{"formula": "α-cristobalite SiO2(101) surface with 4.9 single silanol groups per nm²", "case": "F atom (bonded to Nb) of intact adsorbed NbF5, coverage 0.61 per nm²", "xc": "HSE06 ΔSCF on r2SCAN+rVV10 geometries", "remark": "its lab check passed, but had no case like this", "F 1s XPS binding energy referred to the vacuum level of the surface before adsorption and calibrated to a single measured peak [eV]": 692.28}
{"formula": "P substituting for Ti at the (011) twin boundary in C54 TiSi2", "case": "3.53 solute atoms per nm², with a the shortest axis and c the longest", "xc": "PBEsol + Landauer transport", "remark": "the same calculation in r2SCAN missed its lab check on pure metals' clean boundaries; may not be converged", "impurity-induced excess boundary resistance (resistance × area) [fΩ m²]": 1.23, "area-specific resistance [fΩ m²]": 2.02, "electron reflection coefficient R (mean) [%]": 55.2, "Landauer conductance divided by cross-sectional area [×10¹⁵ S/m²]": 0.2736}
{"formula": "amorphous HfO2 with 6.7 OH per nm²", "case": "reaction MoCl5 → MoCl4* + Cl* at a full inhibitor layer of ethanol (bound by EtOH + OH* → C2H5O* + H2O; 5.9 per nm²), 1.19 nm² cell", "xc": "optB88-vdW//r2SCAN+rVV10", "remark": "not checked against measurements; from a constrained structure, not a true saddle; one patch of a glass that a learned potential made", "apparent barrier (transition state vs. separated reactants) [eV]": 0.66, "activation barrier relative to the adsorbed state [eV]": 1.57, "ΔE_TS = E_TS(with inhibitor) − E_TS(without inhibitor), best site on each surface [eV]": 3.02}
{"formula": "reduced-density amorphous InGaZnO4 (ρ = 4.75 g cm⁻³)", "case": "In atom (bonded to 6 O; 2.72 Å from the defect) at interstitial H (charge +1; as a hydroxyl; nearest metals Ga at 2.4 Å, In at 2.7 Å, Ga at 3.3 Å, Zn at 3.5 Å and Ga at 3.7 Å)", "xc": "LAK on r2SCAN geometries", "remark": "such values missed their lab check, which had only other elements; a learned potential made the glass", "¹¹⁵In NQCC (C_Q) [MHz]": -234}
{"formula": "tungsten disilicide (WSi2)", "sg": "I4/mmm, tetragonal", "case": "Ag-for-Si substitution, rich limits set by the pure elements or spontaneous vacancies, ignoring other compounds", "xc": "r²SCAN", "remark": "not checked against measurements; may not be converged with the cell's size", "solution energy of Ag under W-rich conditions, relative to bulk Ag [eV]": 2.37, "solution energy of Ag under Si-rich conditions, relative to bulk Ag [eV]": 2.84}
{"formula": "Mo(110), with half a layer of O in threefold hollows (2×1)", "case": "C atom (in CH3; bonded to 3 H, and to 3 Mo of the surface) of reacted AlMe2(OiPr) (split into C4H10AlO (on Mo and O) and CH3 (on Mo)), coverage 0.89 per nm²", "xc": "r2SCAN+rVV10", "remark": "other products may be lower", "smallest bonded C–H distance [Å]": 1.10, "longest C-H bond distance [Å]": 1.11, "minimum adsorbate–substrate bond length d(C–Mo) [Å]": 2.27, "max. C-Mo bond length (adsorbate-substrate) [Å]": 2.64, "height h above the top non-H atom of the adsorbate-free slab [Å]": 0.8}
{"formula": "Pb2ZrTiO6", "sg": "R3m", "case": "F on O's site, on the 9b site with 1 Ti + 1 Zr neighbours at a mean 2.05 Å, with the pure elements as reservoirs", "xc": "HSE06", "remark": "not checked against measurements", "energy of defect formation with the Fermi level at the gap centre [eV]": -1.41, "favoured charge state with the Fermi energy at the middle of the band gap [e]": 1, "energy of formation for net charge +1 with the electron chemical potential at the VBM [eV]": -3.37, "energy of formation for net charge 0 with the electron chemical potential at the VBM [eV]": -0.27}
{"formula": "a-In–Ga–Zn–O with cation ratio In:Ga:Zn = 2:1:2", "case": "O atom (bonded to 3 In and 1 Zn; 3.25 Å from the defect) at interstitial H (charge +1; as a hydroxyl; nearest metals In at 2.6 Å, In at 2.7 Å, Zn at 2.7 Å, Zn at 2.8 Å and Zn at 3.0 Å)", "xc": "LAK on r2SCAN geometries", "remark": "such values missed their lab check; a learned potential made the glass", "¹⁷O quadrupolar coupling constant C_Q [MHz]": 2.79}
{"formula": "a-In–Ga–Zn–O with cation ratio In:Ga:Zn = 1:3:6", "case": "O vacancy (charge +1; the missing O was bonded to 2 Ga and 1 Zn; nearest metals Ga at 1.6 Å, Ga at 1.8 Å, Zn at 2.5 Å, Ga at 3.4 Å and Zn at 3.5 Å)", "xc": "LAK on r2SCAN geometries", "remark": "not checked against measurements; a learned potential made the glass; this form is never the stable one in HSE06", "standard deviation of the full EPR spectrum due to In, Ga and H hyperfine splittings [mT]": 42.7, "rms EPR linewidth ΔB_rms (whole pattern, In, Ga and H hyperfine structure, top-contributing nucleus left out) [mT]": 19.3, "spin participation ratio (as a fraction of a cell of about 150 atoms)": 0.061}
{"formula": "CH3 on the Co/Si-terminated (110) surface of CoSi2", "xc": "rev-vdW-DF2", "ΔZPE of adsorption [eV]": 0.16, "Bader net charge Q_ads [e]": -0.62, "adsorbate-induced work function change, one adsorbate per 1.21 nm² [eV]": -0.16, "highest-frequency harmonic mode of the adsorbate [1/cm]": 3006}
{"formula": "carbon (C)", "sg": "Fd-3m, cubic", "case": "substitutional Au atom, in the growth that favours it most, with chemical potentials relative to the elements of 0 eV for Au and 0.12 eV for C", "xc": "r2SCAN with HSE06 band edges", "remark": "not converged with the cell's size; an unsure finite-size correction; not checked against measurements", "energy of formation for net charge +3 with the electron chemical potential at the VBM [eV]": 13.33, "energy of formation for net charge +2 with the electron chemical potential at the VBM [eV]": 12.90, "energy of formation for net charge -3 with the electron chemical potential at the VBM [eV]": 30.02}
{"formula": "amorphous Al2O3 with 7.2 F per nm²", "case": "surface Al atom (bonded to F and 4 O, and to F of the adsorbate; 3.5 Å below the adsorbate-free surface's top heavy atom) beside reacted NF3 (split into NO (with O from the slab, with no bond to the surface) and 3 × F (on Al)), coverage 0.90 per nm²", "xc": "r2SCAN ΔSCF on r2SCAN+rVV10 geometries", "remark": "its lab check passed, but had no case like this; one small patch, and a learned potential made the glass; the surface is metastable, as it has a lower form; other products may be lower", "Al 2p3/2 core-level shift with respect to the substrate line [eV]": 0.50, "initial-state contribution to the Al 2p3/2 core-level shift relative to the substrate peak [eV]": 0.40, "Al 2p3/2 core-level shift from the substrate line (final-state part only) [eV]": 0.10}